Calculated properties

ordered GaP0.875Sb0.125 (I-42m) by DFT-HSE06 -> unit cell dimension a 5.544 angstrom, c-axis lattice parameter 22.15 angstrom, crystal density 4.373 g/cc, average nearest-neighbor distance 2.384 angstrom, shortest Sb–X distance (X in the first shell) 2.563 angstrom, longest Sb bond length in the first coordination shell 2.563 angstrom
MgCo3V4O12 (Im-3) by DFT-PBEsol -> total magnetic moment per atom 0.39 μB/atom
Ga5PAs3Sb (Imm2) by PET-OMAD-S (machine-learned potential) -> shear modulus (VRH average) 35.89 GPa, VRH-averaged elastic modulus E 90.49 GPa, Hill-averaged Poisson ratio 0.261, hardness (Vickers, empirical estimate) 5.420 GPa, longitudinal acoustic velocity (polycrystalline average) 4.621 km/s, shear sound speed (polycrystalline) 2.630 km/s
Zn6Si2NF (Fm-3m) by DFT-PBEsol -> ΔH_f 0.23 eV per atom